{"formula": "gallium mononitride (GaN)", "case": "W interstitial (W_i), charge +3, spin 1/2, about Cs symmetry, nucleus: Ga with 3 N at 1.94 to 1.95 Å, 1 W at 2.40 Å and 5 Ga at 2.48 to 2.56 Å, part of the defect, 2.4 Å from the atom with the most spin", "xc": "DD-PBE0 on HSE06 geometries", "remark": "the isotropic part lacks core polarization", "isotropic ⁶⁹Ga hyperfine coupling a [MHz]": -447, "axial ⁶⁹Ga hyperfine coupling b (A∥ = a + 2b) [MHz]": -9.72}
{"formula": "beta-gallium sesquioxide", "case": "pair made of a substitutional Ge impurity at the Ga site and a Ga vacancy defect (Ge_Ga–Vac_Ga), charge -1, spin 1/2, on the Ga site with 4 O at a mean 1.84 Å and the Ga site with 4 O at a mean 1.84 Å, about Cs symmetry, nucleus: Ga with 4 O at 1.83 to 1.87 Å, 4.14 Å from the atom with the most spin, mean of 2 alike", "xc": "DD-PBE0 on HSE06 geometries", "remark": "this charge is never the stable one; the isotropic part lacks core polarization", "isotropic ⁶⁹Ga hyperfine coupling a [MHz]": -5.04, "axial ⁶⁹Ga hyperfine coupling b (A∥ = a + 2b) [MHz]": 0.70}